Q: What does r2SCAN+rVV10 give for a t-ZrO2 (101) slab in vacuum (P42/nmc, 5 cation layers) (indexed on a 3.6 × 3.6 × 5.2 Å cell, with 4 × (O replaced by NH) on each face per 45 Å² cell) (remark: not checked against measurements; sensitive to the arrangement of H)?
A: The absolute difference in E_vac between the top and bottom surfaces is 0.01 eV and the IP − IP_bare (each from the bulk valence band edge and averaged over both faces) is -1.61 eV.

Q: What does PBEsol on r2SCAN+rVV10 geometries give for a free-standing (111) film of 5 cation layers cut from monoclinic (P21/c) HfO2 (with 4 × (O replaced by NH) on each face per 49 Å² cell) (remark: not checked against measurements; sensitive to the arrangement of H)?
A: The absolute difference in E_vac between the top and bottom surfaces is 0.00 eV.

Task: estimate the r2SCAN+rVV10 result for a free-standing (010) film of 6 cation layers cut from monoclinic (P21/c) Hf0.5Zr0.5O2 (Hf and Zr in alternate planes, with 2 NH3 taken up on each face per 27 Å² cell) (remark: not checked against measurements; sensitive to the arrangement of H).
Answer: absolute difference in E_vac between the top and bottom surfaces 0.08 eV and IP − IP_bare (each from the bulk valence band edge and averaged over both faces) -3.40 eV

Q: What does r2SCAN+rVV10 give for an unsupported (10-10) nanosheet of 6 cation layers taken from the wurtzite polymorph of GaN (P6_3mc) (2×1 cell, with 2 HF taken up on each face per 33 Å² cell) (remark: not checked against measurements; sensitive to the arrangement of H)?
A: The absolute difference in E_vac between the top and bottom surfaces is 0.01 eV and the IP − IP_bare (each from the bulk valence band edge and averaged over both faces) is 1.92 eV.

Q: What does r2SCAN+rVV10 give for a free-standing (100) film of 6 cation layers cut from θ (C2/m) Al2O3 (indexed on a 11.8 × 2.9 × 5.6 Å cell, 2×1 cell, with 2 × (O replaced by NH) on each face per 33 Å² cell) (remark: not checked against measurements; sensitive to the arrangement of H)?
A: The absolute difference in E_vac between the top and bottom surfaces is 0.00 eV and the IP − IP_bare (each from the bulk valence band edge and averaged over both faces) is -1.22 eV.

Q: What does PBEsol on r2SCAN+rVV10 geometries give for a free-standing (10-10) film of 6 cation layers cut from wurtzite (P63mc) ZnO (2×1 cell, with 2 NH3 taken up on each face per 34 Å² cell) (remark: not checked against measurements; sensitive to the arrangement of H)?
A: The absolute difference in E_vac between the top and bottom surfaces is 0.01 eV.

Task: estimate the r2SCAN+rVV10 result for an unsupported 6-cation-layer slab model of the rutile (P42/mnm) TiO2 (101) surface (2×1 cell, with 2 HCl taken up on each face per 50 Å² cell) (remark: not checked against measurements; sensitive to the arrangement of H).
Answer: absolute difference in E_vac between the top and bottom surfaces 0.00 eV and IP − IP_bare (each from the bulk valence band edge and averaged over both faces) 1.13 eV

Q: What does r2SCAN+rVV10 give for a free-standing (11-20) film of 6 cation layers cut from α (corundum, R-3c) Ga2O3 (indexed on a 5.0 × 5.0 × 13.4 Å cell, with 2 HF taken up on each face per 39 Å² cell) (remark: not checked against measurements; sensitive to the arrangement of H)?
A: The absolute difference in E_vac between the top and bottom surfaces is 0.00 eV and the IP − IP_bare (each from the bulk valence band edge and averaged over both faces) is -0.19 eV.